DFT results

We ran r2SCAN on r2SCAN+rVV10 geometries on Os-substituted 2H-WS₂ (P63/mmc, 4.17% of W replaced, N_Os = 7.7×10²⁰ cm⁻³) (bulk layered crystal, periodic array of neutral dopants, at the undoped r2SCAN+rVV10 lattice, site symmetry mm2, no spin-orbit coupling) (remark: not checked against measurements) and found that its shift on doping of the lowest level into which the conduction band edge splits is -0.229 eV, its spectral weight of the lowest level into which the conduction band edge splits is 15 %, its shift on doping of the second-lowest level into which the conduction band edge splits is -0.159 eV, its spectral weight of the second-lowest level into which the conduction band edge splits is 12 %, its shift on doping of the third-lowest level into which the conduction band edge splits is -0.027 eV and its spectral weight of the third-lowest level into which the conduction band edge splits is 36 %.